Compound; Symmetry; Theory; Conduction-band density-of-states effective mass [m_0]; NC (300 K) [per cm³]; Splitting between the lowest and second-lowest conduction bands [eV]; Hole eff. mass [m_0]; Effective hole mass for density of states calculations [m_0]; Effective density of states at the valence band edge at 300 K [per cm³]
monoclinic As₂O₈SnSr; #12; DFT-r2SCAN; 0.46; 7.9e+18; 2.38; 2.5; 3.4; 1.6e+20
C2H3F2NO; P21/c; r²SCAN+rVV10; 2.1; 7.6e+19; 0.00; 17; 18; 1.9e+21
triclinic Cl₂Cs₂N₂O₄Pd; #2; DFT-r2SCAN; 3.3; 1.5e+20; 0.21; 20; 17; 1.8e+21
tetragonal KCdAs (potassium cadmium arsenide); #129; r²SCAN+rVV10; 0.11; 9.2e+17; 0.26; 0.51; 2.9; 1.2e+20
monoclinic C₂H₄AgN₃S₂; #14; r²SCAN+rVV10; 3.5; 1.7e+20; 0.00; 1.5; 3.0; 1.3e+20
orthorhombic RbKPtSe₂ (rubidium potassium platinum selenide); #44; r²SCAN+rVV10; 2.5; 9.7e+19; 2.15; 1.6; 3.7; 1.8e+20
tetragonal HfTi₂Ni₄Sb₄ (hafnium titanium nickel antimonide); #121; DFT-r2SCAN; 2.8; 1.2e+20; 0.00; 1.1; 4.3; 2.2e+20
tetragonal CdGaAlSe₄ (cadmium gallium aluminum selenide); #82; r²SCAN+rVV10; 0.20; 2.2e+18; 1.28; 1.0; 2.2; 8e+19